Simulation summary

crystal; method; remark; result
orthorhombic NdGaO3(001)/tetragonal CuInS2(110) heterojunction; r2SCAN+rVV10 with HSE06 band edges; 4f levels left out; "valence band offset (film relative to the substrate) -2.36 eV; conduction band offset (film relative to the substrate) 2.13 eV"
interface of Si0.8125Ge0.1875 with Si0.03125Ge0.96875 (substrate: Si(001)); HSE06 + spin-orbit coupling; -; "conduction band offset (second layer relative to the first layer) 0.320 eV; valence band offset (first layer relative to the second layer) -0.818 eV; theoretical E_g(first layer) 0.980 eV; theoretical E_g(second layer) 0.483 eV"
tetragonal PbBrF(001) covered by cubic MgAu(100); r2SCAN+rVV10 with HSE06 band edges; this method failed a lab check: a barrier's change between two metals on one substrate; "electron barrier height 0.0885 eV; hole barrier height 3.17 eV"
orthorhombic InBr(110) deposited on rhombohedral Al2O3(01-12); r2SCAN+rVV10; -; "work of separation 0.621 J/m²; shortest nearest-neighbour distance across the interface 2.39 Å; interfacial dipole shift 0.665 eV"